InGaZnO4 (amorphous), O atom (bonded to 2 Ga and 1 Zn; 3.00 Å from the defect) at interstitial H (charge -1; as H on metal; nearest metals Ga at 1.7 Å, Zn at 1.7 Å, Zn at 2.8 Å, Ga at 3.1 Å and Zn at 3.2 Å) by r²SCAN (remark: such values missed their lab check; a learned potential made the glass; usually not the lowest form at this charge; the sign means little, as η is near 1) -> NQCC C_Q for ¹⁷O -2.74 MHz, EFG tensor asymmetry 0.93